DFT results

Compound  System  Theory  Remark  Result
the gas-phase dissociation BMe2 → BMe + CH3  -  r2SCAN-D4//ωB97X-D3(BJ)  not checked against measurements  BDE at 0 K 3.43 eV
one aluminum atom on an unsupported, defect-free monolayer of 1H-WSe₂  at the first-order saddle point of the penetration path  r2SCAN+rVV10  -  out-of-plane distance from the center plane of the sheet 0.81 Å; atoms-in-molecules (AIM) charge on Al 2.14 e; Hirshfeld magnetic moment of Al 0.08 μ_B; total magnetic moment 1 μ_B; shortest Al–Se distance d_min 2.24 Å; shortest Al–W distance d_min 2.46 Å
SiH-covered Rh(111)  A = 1.01 nm²  RPBE//rev-vdW-DF2  the surface itself rearranges  ΔEf per adsorbate at 11.9 nm^-2 vs. SiH₄(g) and H₂(g), mean -1.07 eV
gas-phase ion-pair formation e⁻ + AlCl2(SMe) → AlCl(SMe)⁺ + Cl⁻ + e⁻  -  CCSD(T)//ωB97X-D3(BJ)  not checked against measurements  Eth (thermochemical, 0 K) 8.74 eV